TASK predicts that N substituting for O together with added F near the amorphous SiO2/amorphous InGaZnO4 interface (structural model 2) (3.5 angstroms inside the InGaZnO4 (amorphous) from interface 1) (remark: one site in one model; includes a wider rearrangement of the stack; the same calculation in HSE06 missed its lab check) has a +1/-2 trap level above the valence band edge of amorphous InGaZnO4 of 1.27 eV.